compound	symmetry	system	theory	transition level above valence band (+1/-1) [eV]	transition level below conduction band (+1/-1) [eV]
AgZnGaS3	Cm	interstitial H	r2SCAN with HSE06 band edges	1.57	0.36
BeSeO3·H2O	P2_12_12_1	substitutional Cl impurity at the O site, site 4a at 0.23 0.42 0.14	HSE	3.62	2.96